Q: What does DFT (PBEsol) give for Ba substituting for La in LaRh3Ga2 (space group P6/mmm) (1 in 6)?
A: The density of states within about 0.4 eV of the Fermi energy is 0.504 states/eV per atom.

Q: What does MS-B86bl give for a neutral Al vacancy defect (Vac(Al)) in AlGa₂Sc₂ (space group No. 127) (30-atom supercell)?
A: The density of states within about 0.4 eV of the Fermi energy is 0.508 states/eV per atom.